Formula & Space group & Case & Method & Density of electronic states g(E) within roughly 0.4 eV on either side of the Fermi level [states/eV per atom] & Spin polarisation of the electronic states near the Fermi level [%] & Total spin moment per cell [Bohr magnetons] & Maximum site-projected spin moment [Bohr magnetons] \\
\hline
MnFe3B4 & Pmm2 & Cu substituting for Fe (site 3 of 3), 1 in 12 & HSE12 & 0.202 & -22.87 & 35.47 & 2.965 \\